First-principles data

compound	space group	theory	result
K₂ReI₄Cl₂	C2/m	r2SCAN+rVV10	electron effective mass me* along the b direction 3.1 mₑ; conduction-band effective mass along c 4.3 mₑ
PdPtZn	Cmcm	r²SCAN	principal EFG component Vzz at the Pd site 2.05 ×10²¹ V/m²; EFG asymmetry parameter η at the Pd site 0.17; unsigned quadrupole coupling constant (QCC) of Pd 32.6 MHz; highest zero-field quadrupole resonance frequency of the Pd nuclei 9.74 MHz; principal EFG component Vzz at the Zn site -1.61 ×10²¹ V/m²; EFG asymmetry parameter η at the Zn site 0.01